formula	space group	system	method	remark	result
Rb$_3$TaO$_4$	Pnma, No. 62	-	DD-RSH-CAM with spin-orbit coupling	-	calculated DD-RSH-CAM E$_g$(min. direct) − E$_g$(fundamental) 0.03 eV
BaZrTeO$_6$	P$\bar{3}$1c, No. 163	-	DFT (r2SCAN)	-	bulk elastic modulus 89 GPa
BaSrO$_2$	R$\bar{3}$m, No. 166	-	DFT (r2SCAN)	without LO-TO splitting	highest phonon wavenumber at q = 0 (without LO–TO splitting) 411 cm⁻¹
ZnBeSi$_2$N$_4$	Pc, No. 7	(210)-oriented surface	r2SCAN+rVV10	-	E$_{surf}$ 2.5 J/m²
Na2BiO3	C2/c	-	DFT (r2SCAN)	-	cell volume per atom 13 Å³ per atom
LaPd$_2$Al$_3$	P6/mmm, No. 191	(11$\bar{2}$1)-oriented surface	DFT (r2SCAN)	-	E$_{surf}$ 1.4 J/m²
CsIr$_2$In$_9$	P6/mmm, No. 191	face: (0 0 1)	a learned potential, on slabs that it relaxed and DFT didn't	-	⟨γ⟩_Wulff (MLIP-relaxed slabs, not DFT-relaxed) 0.90 J/m²; area fraction of the dominant facet family in the Wulff shape (MLIP-relaxed slabs, no DFT relaxation) 33 %; equilibrium morphology flatness from MLFF-optimised slabs without DFT re-optimisation 1.02; elongation of the Wulff construction from slabs optimized with a machine learning interatomic potential but not with DFT 1; Wulff shape sphericity (MLIP-relaxed slabs, no DFT relaxation) 0.96; proportion of the equilibrium habit covered by {001} faces, based on MLP-relaxed slabs without DFT re-relaxation 1.6 %
Ni4Nb2O9	Pbcn	neutral O vacancy, O-rich	r2SCAN+rVV10	-	ΔE$_f$ 4.7 eV